Simulation summary

At the r²SCAN+SOC level, a neutral palladium-on-germanium antisite (Pd_Ge) in BaPd2Ge (P6_3/mmc) (32-atom cell, from the pure elements) (remark: doubtful: it includes the strain energy of another functional's geometry) shows a defect formation energy of 0.83 eV.
According to HSE, a neutral O vacancy (site 1 of 2) in Ca3TaO6 (R-3) (40-atom cell, from the pure elements) (remark: doubtful: it includes the strain energy of another functional's geometry) has a defect formation energy of -2.11 eV.
At the r²SCAN level, a neutral carbon vacancy (Vac_C) in MgV4AlC2 (P-6m2) (32-atom cell, from the pure elements) shows a defect formation energy of 2.99 eV.
At the DFT-LDA level, a neutral germanium-on-silicon antisite (Ge_Si) (site 2 of 5) in GeSi5 (P6_3mc) (48-atom cell, Ge-rich) (remark: doubtful: it includes the strain energy of another functional's geometry) shows a defect formation energy of 0.04 eV.
According to BLYP, a neutral Hg-on-I antisite in Cu2HgI4 (P-42m) (28-atom cell, from the pure elements) (remark: doubtful: it includes the strain energy of another functional's geometry) has a defect formation energy of 1.81 eV.
According to r²SCAN, a neutral zinc vacancy (V_Zn) (site 3 of 4) in Mg3Zn4S7 (Cm) (42-atom cell, from the pure elements) has a defect formation energy of 4.93 eV.
At the PET-OMat-S+D3(BJ) (machine-learned potential) level, a neutral In vacancy (site 7 of 8) in In8TeS2Se5 (P3m1) (48-atom cell, from the pure elements) shows a defect formation energy of 2.66 eV.
According to SG4, a neutral germanium vacancy (V_Ge) in Rh3Ge2 (P-3m1) (30-atom cell, Ge-rich) (remark: doubtful: it includes the strain energy of another functional's geometry) has a defect formation energy of 3.76 eV.